Compound	Space group	System	Method	Remark	Result
MgZn₄S₅	R3m	(112̄0) face, slab thickness = 5.8 Å	DFT (PBE)	-	average nearest-neighbor distance 2.305 Å; slab thickness d between the centres of the outermost atoms 4.262 Å; smallest interatomic separation 2.258 Å
HfFeGe	P-62m	-	DFT (PBEsol)	-	V/N 14.7 Å³/atom
MnBi₂Te₄	R3̄m	chlorine-on-tellurium substitution (Cl(Te)) (next to 3 Mn), 1 out of 16	DFT (LDA)	doubtful: the moment doesn't fit the electron count, so bands are partly filled on this k-mesh	total spin moment m_s of the cell 19.51 Bohr magnetons; largest on-site spin moment 4.108 Bohr magnetons
InGa2Al3N6	P3m1	Cd substituting for Ga (site 2 of 2), 1 in 6	DFT (PBE)	doubtful	total spin moment m_s of the cell 0.250 Bohr magnetons; largest on-site spin moment 0.057 Bohr magnetons
GeSn2SiO8	Imm2	-	MACE-MPA-0 (machine-learned potential)	doubtful: the cell and its end members may not have kept one structure	enthalpy of mixing ΔH_mix from the Immm end members GeSi₃O₈ and GeSn₃O₈ 61.00 meV/atom
HgZn₃TeSe₃	Cm	-	PET-MAD-S 1.6 (machine-learned potential)	-	modulus of rigidity (Hill average) 21.51 GPa; Hill-averaged Young's modulus 56.79 GPa; frequency of the highest optical mode at Γ in the computed cell 208.4 cm⁻¹; enthalpy of mixing ΔH_mix from the Cm end members HgZn₃Se₄ and HgZn₃Te₄ 15.52 meV/atom; polycrystalline Poisson's ratio ν (Hill average) 0.320; polycrystalline P-wave velocity 3.642 km s⁻¹
AuCuSn₂	P3̄m1	(112̄0) face, slab thickness = 4.2 Å	PET-OMAD-S (machine-learned potential)	-	surface energy 0.81 J/m²
cubic perovskite potassium magnesium fluoride	-	neutral lithium interstitial (Liᵢ), 40-atom supercell	PBEsol+D3(BJ)	doubtful	total spin moment m_s of the cell 0.000 Bohr magnetons; largest on-site spin moment 0.000 Bohr magnetons
Ga2Al3P2As3	Imm2	(100) surface, 4.0 Å film	DFT (PBE)	-	average nearest-neighbor distance 2.352 Å; slab thickness d between the centres of the outermost atoms 2.747 Å; smallest interatomic separation 2.303 Å
Hf₂CN	R3̄m	neutral hafnium vacancy defect (v(Hf)) (next to 6 C), 32-atom supercell	DFT (PBEsol)	-	electronic density of states near the Fermi level (within about 0.4 eV) 0.186 states/eV per atom
GeSb2S4	R3m	neutral S vacancy (site 1 of 4), 28-atom cell, from the pure elements	rev-vdW-DF2	-	defect formation enthalpy ΔH_f 1.83 eV
W2GeSi3	Amm2	(010) surface, 4.6 Å film	rSCAN	doubtful	electronic density of states near the Fermi level (within about 0.2 eV) 0.700 states/eV per atom